rev-vdW-DF2 gives GeBiSbTe4 [#6] (remark: doubtful: the gap is so narrow that the bands may be inverted) an effective mass of electrons of 0.12 m₀.
PBE+D3(BJ) gives BiSbI6 [P312] an effective mass of electrons of 0.38 m₀.